Calculated properties

Within DFT (r2SCAN), Ba2ZrTiO6 [Fm-3m, no. 225] is found to have a volume per atom of 13.7 Å^3/atom.